{"formula": "reduced-density amorphous InGaZnO4 (ρ = 5.24 g cm⁻³)", "case": "O atom (bonded to 1 In and 2 Ga; 3.70 Å from the defect) at an O vacancy (charge +2; the missing O was bonded to 2 In and 1 Zn; nearest metals In at 2.0 Å, In at 2.1 Å, Zn at 2.3 Å, Ga at 3.1 Å and Zn at 3.2 Å)", "xc": "HSE06 on r2SCAN geometries", "remark": "such values missed their lab check; a learned potential made the glass; includes a lasting rearrangement of the glass", "¹⁷O quadrupole coupling constant (C_Q) [MHz]": 3.70}